Simulation summary

When BaSn2S3 (space group P21/m) is calculated with r2SCAN+rVV10, the m_h* at 9° from [101] is 0.53 mₑ, the hole eff. mass (b direction) is 0.55 mₑ and the m_h* at 26° from [10−1] is 2.4 mₑ.

When Sc4RuAu3 (space group P4/mmm) is calculated with r²SCAN, the ħω_p (intraband, unscreened) is 4.92 eV, the lowest bare plasma energy over all polarisations is 4.43 eV, the lowest plasmon excitation energy is 12.38 eV, the negative of the ratio of the real to the imaginary part of the permittivity at 633 nm is 0.08, the solar absorptance of an opaque sample is 42 % and the luminous transmittance T_lum for a 10 nm thin film is 41 %.

We ran r²SCAN on HfZrC2 (space group R-3m) and found that its mean Bader charge on hafnium atoms is 2.06 e, its mean Bader charge on zirconium atoms is 2.01 e and its mean Bader charge on carbon atoms is -2.03 e.

When AuSe3 (space group Pnma) is calculated with r2SCAN+rVV10, the calculated energy gap including spin-orbit interaction is 0.00 eV.

When Ca2MgSn (space group P4/mmm) is calculated with r²SCAN, the absorption cross section per particle volume (C_abs/V) for a small sphere immersed in water, 400 to 700 nm is 20 μm²/μm³ and the absorption cross section per particle volume (C_abs/V) for a small sphere immersed in water, 700 to 1350 nm is 7.2 μm²/μm³.

When ε-iron(III) oxyhydroxide (space group Pmn21) is calculated with r2SCAN+U, the O–H nearest-neighbor distance is 1.00 angstrom and the Fe–O nearest-neighbor distance is 1.94 angstrom.

When CaPd4Al8 (space group I4/mmm) is calculated with r²SCAN, the absorption cross section per particle volume (C_abs/V) for a small sphere immersed in water, 400 to 700 nm is 15 μm²/μm³ and the absorption cross section per particle volume (C_abs/V) for a small sphere immersed in water, 700 to 1350 nm is 4.9 μm²/μm³.

We ran r²SCAN on the Mössbauer hyperfine parameters of 119Sn in Mg2In2Sn3 (space group Cmmm) and found that its ⟨δ⟩ relative to CaSnO3 or SnO2 is 2.76 mm/s.

When Pb5InBr11 (space group C2/m) is calculated with r2SCAN+rVV10, the n(Br 4p) per atom summed over filled states is 5.4 and the centroid of the occupied Br 4p PDOS (E_VBM = 0) is -1.65 eV.

When Sc4PdGa12 (space group Im-3m) is calculated with r²SCAN, the absorption cross section per particle volume (C_abs/V) for a small sphere immersed in water, 400 to 700 nm is 12 μm²/μm³ and the absorption cross section per particle volume (C_abs/V) for a small sphere immersed in water, 700 to 1350 nm is 3.6 μm²/μm³.

When V12Al3As (space group Pmmm) is calculated with r²SCAN, the calculated band gap is 0.00 eV.

We ran r²SCAN on K3UO2F5 (space group I41/a) and found that its theoretical density is 4.26 g/cm³. When it is measured, the density is 4.263 g/cm³ (tetragonal, single crystal, given as specific gravity).

We ran r²SCAN on V2MoB6 (space group P6/mmm) and found that its n(V 3d) per atom summed over filled states is 3.9, its band center ε_3d − E_F of occupied V states is -3.34 eV, its n(Mo 4d) per atom summed over filled states is 5.2, its band center ε_4d − E_F of occupied Mo states is -4.73 eV, its n(B 2p) per atom summed over filled states is 2.5 and its band center ε_2p − E_F of occupied B states is -6.55 eV.

When Cm(CN2)F (space group Cmcm) is calculated with r²SCAN, the total moment μ_tot is 0.00 μB per formula unit.

We ran r2SCAN+rVV10 on Ca3Bi2Sb (space group P63/mcm) (remark: metallic, and in good metals electrons carry most of the heat) and found that its Pugh's ratio B/G is 2.00, its P-wave velocity V_P is 3.46 km/s, its transverse wave speed c_T is 1.90 km/s, its average sound speed v_avg is 2.11 km/s, its Debye temperature (Θ_D) is 195 K and its κ_L,min is 0.39 W/mK.

We ran r²SCAN on Zr2GaSb3 (space group P-4m2) and found that its Fermi-level density of states g(E_F) in the presence of SOC is 0.34 per eV per atom.